Computed values

* ordered LiI₀.₅Br₀.₅ [I-42d]: r²SCAN formation enthalpy -1.56 eV per atom
* molybdenum dioxide [Imm2]: GGA-PBEsol formation enthalpy -1.86 eV per atom [expt.: MoO2 (P21/c): formation enthalpy -588.9 kJ/mol (298 K)]
* tetragonal strontium nickel tungstate: r²SCAN theoretical density 6.99 g/cc, energy above the convex hull of competing phases -35 meV per atom [expt.: Sr2NiWO6 (tetragonal double perovskite, I4/m): density 6.97 g/cm³ (powder, nanostructure, 292 K, X-ray density, nanocrystalline, 49 nm crystallites, XRD Rietveld refinement)]
* FeMgF₆ [Cmmm]: r2SCAN+U theoretical density 3.28 g/cc